Simulation summary

We ran r2SCAN+rVV10 on the (201) surface plane of Ni4Bi3 (Cmcm) (no spin) and found that its surface formation energy is 0.78 J m-2.

We ran r2SCAN+rVV10 on the (110) surface plane of CuBe2BSe4 (I-42m) and found that its surface formation energy is 0.63 J m-2.

We ran r²SCAN on the (210) surface plane of NaNbO3 (phase Q) and found that its surface formation energy is 0.94 J m-2.

When the (01-15) surface plane of SrNiO3 (R32) (no spin) is calculated with r2SCAN+U+rVV10 (remark: may be polar), the surface formation energy is 1.60 J m-2.